Zr8Co3Cu in C222, +1% biaxial strain in the (010) plane | DFT-PBEsol | N(E) within ~0.4 eV of E<sub>F</sub> 1.210 states/eV per atom | E<sub>strained</sub> − E<sub>unstrained</sub> 1.153 meV/atom | average in-plane normal stress (+ tensile, − compressive) 0.983 GPa
ordered MoReS<sub>0.5</sub>Se<sub>3.5</sub> in Cm, uniaxial strain ε = -0.8% along [001] | rev-vdW-DF2 | N(E) within ~0.4 eV of E<sub>F</sub> 0.196 states/eV per atom | E<sub>strained</sub> − E<sub>unstrained</sub> 0.607 meV/atom | σ (uniaxial, tension positive) -1.147 GPa
Pt-Pd-Ni compound PtPd<sub>2</sub>Ni<sub>4</sub> in R3m, ferromagnetic | TM | N(E) within ~0.4 eV of E<sub>F</sub> 1.163 states/eV per atom | spin polarisation in the vicinity of the Fermi level -61.84 % | largest local spin magnetic moment μ<sub>spin</sub> 0.848 μB
ordered RuNi<sub>3</sub>Si<sub>1.5</sub>Ge<sub>0.5</sub> in Pm, -0.5% (100) biaxial strain | DFT-PBEsol | N(E) within ~0.4 eV of E<sub>F</sub> 0.601 states/eV per atom | E<sub>strained</sub> − E<sub>unstrained</sub> 0.465 meV/atom | average in-plane normal stress (+ tensile, − compressive) -1.307 GPa